Simulation summary

Q: What does r²SCAN ΔSCF on r²SCAN+rVV10 geometries give for a C atom (bonded to 3 H and C; one of 2 alike) of intact adsorbed ZnEt2 on bare Si0.5Ge0.5(100), with buckled dimers (p(2×2)) (coverage 0.82 per nm²) (remark: not checked against measurements; one random arrangement of the alloy; at best metastable, as a reacted form is lower)?
A: The core-level C 1s binding-energy shift relative to C bonded to 3 H and C in gaseous ZnEt2 is -1.42 eV, the initial-state part of the C 1s shift (relative to C bonded to 3 H and C in gaseous ZnEt2) is 0.30 eV and the screening contribution to the C 1s CLS vs. C bonded to 3 H and C in gas-phase diethylzinc is -1.72 eV.

Task: estimate the r²SCAN result for a freestanding 1.19 nm (10-10) film of rhenium [P6_3/mmc] (10 atomic layers thick, both Re surface layers 0.80 Å above the subsurface layer as cut, current in the [1-210] direction at 300 K) (remark: not checked against measurements).
Answer: ballistic conductance per unit width 17.0 G₀/nm, ballistic conductance per unit area 1.11 ×10¹⁵ S/m², area-normalized ballistic conductance relative to bulk 0.995 and conductivity relative to bulk at the same constant relaxation time 0.831

Task: estimate the HSE06 result for an O vacancy near the interface of amorphous SiO2 on rutile SnO2(101) (1.9 Å into the rutile SnO2 from interface 1, total charge 0, reaction: the O vacancy + H2 → 2 H on its cations) (remark: one path at one site in one model; the H2 is bound to the site; not checked against measurements).
Answer: E_IS relative to neutral site + H2(g) 1.34 eV, energy at the top of the minimum-energy path relative to the unreacted neutral site and isolated H2 1.50 eV and formation energy of the final state from the neutral site and gas-phase H2 -0.01 eV

Q: What does PBE0-D3(BJ)//ωB97X-D3(BJ) give for the gas-phase dissociation MnCp(CO)(PH3) → MnCp(CO) + PH3 (remark: not checked against measurements; a ground state's spin is unsure)?
A: The BDE at 0 K is 0.60 eV.